At the r2SCAN meta-GGA level, phosphorus grain-boundary diffusion along the CSL Σ5 (210)[001] symmetric tilt boundary in face-centred cubic rhodium (remark: this method missed its lab check) shows a segregation energy from its most stable site in bulk Rh (negative if bound) of -1.89 eV.